First-principles data

At the LAK + Boltzmann transport with a constant mean free path level, CaPdSi (P2_1/c) (structure optimized with r2SCAN, axes chosen so that c > a > b) (remark: the same calculation in r2SCAN missed its lab check; a component's sign depends on the scattering that is assumed) shows an ordinary ⟨RH⟩ (295 K, B → 0, orientation average) of 1.53 ×10⁻¹⁰ m³/C.
According to rev-vdW-DF2, CH2CHCCH adsorbed on Ni/Si-terminated NiSi(010) (axes b < a < c) (remark: this method missed its lab check) has a chemisorption or physisorption energy (negative if bound) of -3.46 eV and a formation energy referenced to gas-phase CH4 and H2 of 3.44 eV.
According to r2SCAN meta-GGA, an O atom (bonded to 3 In and 1 Zn; 2.44 Å from the defect) at an O vacancy (charge +2; the missing O was bonded to 3 In and 1 Zn; nearest metals In at 2.4 Å, In at 2.6 Å, Zn at 2.6 Å, In at 2.7 Å and In at 3.3 Å) in amorphous indium gallium zinc oxide with an atomic ratio of In:Ga:Zn = 4:1:1 (remark: such values missed their lab check; a learned potential made the glass) has a ¹⁷O quadrupolar coupling constant C_Q of 2.29 MHz and an EFG tensor asymmetry of 0.83.
At the PBE0-D3(BJ)//ωB97X-D3(BJ) level, gaseous CH2ClI (name: chloroiodomethane) (remark: not checked against measurements) shows an adiabatic EA with the anion optimized to a complex of weakly interacting fragments of 1.20 eV and a vertical photodetachment energy of the anion (loosely associated fragments) of 3.20 eV.
According to PBE0-D3(BJ)/SMD//B3LYP-D4 with no outer waters, the aqueous conversion of [RuO2F3(H2O)]⁻ (distorted octahedral, triplet) to [RuO2F3]⁻ (trigonal bipyramidal, triplet) (balanced by liquid water) (remark: not checked against measurements) has a ΔG° at 25 °C of -16.7 kJ/mol.
At the PW6B95-D3(BJ)//ωB97X-D3(BJ) level, the encounter complex for gas-phase conversion of ScCl3 and Zn(C2H5)2 into Sc(C2H5)Cl2 and Zn(C2H5)Cl by ligand exchange (multiplicity: singlet) (remark: not checked against measurements) shows a 298 K enthalpy referenced to the isolated reactants of -124.9 kJ/mol.
At the rev-vdW-DF2 level, O2 on Si-terminated hexagonal MoSi2(10-11) shows a zero-point energy change on adsorption (ΔZPE) of 0.04 eV, a net charge of the adsorbed species by Bader analysis of -1.63 e, an adsorption-induced work function change at a coverage of one adsorbate per 1.07 nm² of 0.34 eV and an upper end of the adsorbate's harmonic vibrational spectrum of 608 cm-1.
According to r2SCAN meta-GGA, wurtzite GaN alloyed with Gd at 50% of the cation sites (zero stress, single Ga24Gd24N48 SQS, homogeneous polarization switching via the nonpolar h-BN-like phase) has a Ps along c (ΔP/2) of 86.2 μC/cm².
At the PBEsol (partly with r2SCAN force constants) + T-matrix and Boltzmann transport level, Si on Ga's site in zinc-blende GaSb (F-43m) (charge +1, no free-carrier scattering, 1e20 defects/cm³) (remark: the same calculation in r2SCAN missed its lab check on dopants that give free carriers; the defect's scattering is probably a little low; the host's gap nearly or wholly closes in this functional) shows a phonon heat conductivity at a temperature of 200 K of 39.0 W/mK, a phonon heat conductivity at a temperature of 400 K of 18.2 W/mK and a phonon heat conductivity at a temperature of 600 K of 11.1 W/mK.
At the r2SCAN meta-GGA level, a freestanding 1.82 nm thick membrane with (111) surface orientation, made of Mo (molybdenum) (Im-3m) (20-layer slab) (remark: this method missed its lab check on elements' work functions) shows a work function of 3.96 eV.
At the r2SCAN+rVV10 level, the reaction Hf(NMe2)4 → C8H23HfN4* + H* (by C-H scission, on the surface's metal atoms; Hf(NMe2)4 = tetrakis(dimethylamido)hafnium) on W(110), with half a layer of O in threefold hollows (2×1) (1.13 nm² cell) (remark: this method missed its lab check on barriers; the adsorbed molecule has a nearly broken bond) shows a transition-state energy relative to the adsorbed state of 0.66 eV.
According to transition-state theory on r2SCAN+rVV10, the reaction O-H* + HfCl4 → O-HfCl3* + HCl at a full inhibitor layer of aniline (bound by aniline + OH* → C6H6N* + H2O; 4.2 per nm²), less one molecule per cell, on amorphous HfO2 with 6.7 OH/nm² (at a gas pressure of 10 Pa, in a 1.19 nm² simulation cell) (remark: not checked against measurements; from a constrained structure, not a true saddle; one patch of a glass that a learned potential made; the top may be a constrained point on the way into the layer; with estimated vibrations) has an Arrhenius activation energy for reaction from the adsorbed state (250 °C) of 0.39 eV, a log10 of the prefactor of the reaction from the adsorbed state in s⁻¹ at 250 °C of 13.5, a log10 of the forward rate constant from the adsorbed state (s⁻¹) at 250 °C of 9.7 and a log10 of the reactive sticking probability at 250 °C of -2.2.
At the HSE06 hybrid DFT level, an interstitial O atom (O_{i}) in ordered In0.75Al0.25As (P-43m) (ordered alloy) shows a shortest O–Al separation, defect charge 0 of 1.70 Å.
At the transition-state theory on optB88-vdW//r2SCAN+rVV10 level, the reaction O-H* + BuCHCH2 → O-(BuCHCH2·H)* (BuCHCH2 = 1-hexene) on methylated amorphous SiO2 (a model of SiOCH), with 2.8 Si-CH3 and 1.4 OH per nm² (1.45 nm² cell, gas at 10 Pa) (remark: r2SCAN+rVV10 missed its lab check on sticking probabilities; one patch of a glass that a learned potential made; the slab may have a lower form) shows an Arrhenius activation energy for reaction from the adsorbed state (250 °C) of 1.65 eV, a log10 of the forward rate constant from the adsorbed state (s⁻¹) at 250 °C of -4.3, a decadic logarithm of the reverse reaction rate constant, k in s⁻¹, at 250 °C of -5.7 and a log10 of the reactive sticking probability at 250 °C of -14.1.
At the r2SCAN+rVV10 level, bare Al(110) following iodine adsorption, 6.7 × 10¹⁴ cm⁻² I added (0.90 nm² surface cell) (remark: this method missed its lab check on level shifts) shows a work function Φ of 4.84 eV and a change in surface work function compared with the surface before modification of 0.66 eV.
At the r2SCAN+rVV10 level, MgCp2 adsorbed on bare Rh(111) (coverage 1.01 per nm², intact) (remark: partly dissociated, with a bond stretched by over 18%; at best metastable, as a reacted form is lower in r2SCAN+rVV10) shows a net charge of the adsorbed species by Bader partitioning of 0.59 e and a change in work function on adsorption (ΔΦ) of -1.37 eV.
At the harmonic transition-state theory on RPBE//rev-vdW-DF2 level, the loss of one N atom from adsorbed N2O to the Cu(111) surface, leaving NO* and N* shows a log10 of the forward rate constant in s⁻¹ at 200 °C of -9.3, a log10 of the forward rate constant in s⁻¹ at 300 °C of -5.8, a log10 of the forward rate constant in s⁻¹ at 400 °C of -3.4, a log10 of the reverse rate coefficient in s⁻¹ per surface site at 300 °C, for unit coverages of the reacting species of 9.3 and a log10 of the fraction of gas-phase collisions with the surface that lead to reaction at 300 °C of -20.9.
According to PBEsol (partly with r2SCAN force constants) + T-matrix and Boltzmann transport, a Na-on-Ga substitution (Na_{Ga}) in wurtzite gallium nitride (P6_3mc) (charge state -2, free-carrier scattering neglected, defect concentration 1 × 10²⁰ cm⁻³, directionally averaged) (remark: the same calculation in r2SCAN missed its lab check on dopants that give free carriers; the defect's scattering is probably a little low) has a phonon heat conductivity at a temperature of 200 K of 184 W/mK, a phonon heat conductivity at a temperature of 400 K of 99.1 W/mK and a phonon heat conductivity at a temperature of 600 K of 69.2 W/mK.
At the HSE06-D3(BJ)//r2SCAN+rVV10 level, the reaction O-H* + In(NMe2)3 → O-In(NMe2)2* + HNMe2 (first ligand exchange) on hydroxylated bixbyite In2O3(111) (3.4 bridging OH nm⁻²) (1.78 nm² surface cell) (remark: r2SCAN+rVV10 missed its lab check on barriers; no saddle was found; the barrier from the intact adsorbed state is unknown; the path is probably at a poor site) shows an energetic span δE, max(Ej − Ei) with state j after state i, desorption included of 0.80 eV.
At the r2SCAN meta-GGA level, diffusion of O-site Cl via O vacancies in ZrSiO4 (zirconium silicate) (I4_1/amd) (path: the lowest for long-range travel, charge +3) (remark: not checked against measurements) shows a lowest principal value of the elastic dipole difference, saddle point minus orientation-averaged ground state (positive = expansive) of -10.1 eV, a middle eigenvalue of ΔP = P_saddle − ⟨P_ground state⟩, with ⟨ ⟩ the average over orientations (positive for lattice expansion) of 9.0 eV and a largest principal value of the saddle-point elastic dipole tensor relative to the orientationally averaged ground-state dipole tensor (positive for lattice expansion) of 17.1 eV.
According to r2SCAN meta-GGA, wurtzite AlN alloyed with Ca and Zr at 8.33% and 8.33% of the cation sites, respectively ((0001) film, εxx = εyy = -2%, single SQS cell (Al40Ca4Zr4N48)) (remark: not checked against measurements) has a cell length a of 3.146 Å and a lattice constant c of 5.134 Å.
According to DFT-LDA, Ruddlesden-Popper Sr3Ti2O7 ((001) film at -1% biaxial strain, space group I4/mmm, the ideal Ruddlesden-Popper cell's axes a ≤ b) (remark: the same calculation in PBEsol on the r2SCAN+rVV10 structure missed its lab check; its symmetry isn't settled) has an ε∞,aa of 5.58, an electronic dielectric constant ε∞ along b of 5.58 and a c-axis electronic dielectric constant of 5.25.
According to r2SCAN+rVV10, TiI4 on unpassivated CoSi2(111), Si-Co-Si trilayer-terminated (coverage 0.91 × 10¹⁴ cm⁻², molecular state) (remark: partly dissociated, with a bond stretched by over 18%; at best metastable, as a reacted form is lower in r2SCAN+rVV10) has a surface preparation energy (distortion to the adsorption geometry) of 0.44 eV, an adsorbate distortion energy of 3.23 eV, an adsorbate-surface interaction energy E_int at the adsorbed geometry of -6.08 eV, a non-local van der Waals contribution to the adsorption energy of -0.88 eV, a ΔE_ZPE on adsorption of 0.00 eV and a highest normal-mode wavenumber of the adsorbate in the harmonic approximation of 302 cm-1.
According to r2SCAN meta-GGA, a Si dangling bond (backed by three O) with added H near the interface of nitrided SiO2 on Si(001) (within non-crystalline SiO2, 5.9 Å from interface no. 1) (remark: one site in one model; a lower structure may be missing; the same calculation in HSE06 missed its lab check) has a defect passivation energy with chemical potentials set by H2 molecules (Fermi energy at Si midgap, negative if exothermic) of -1.77 eV.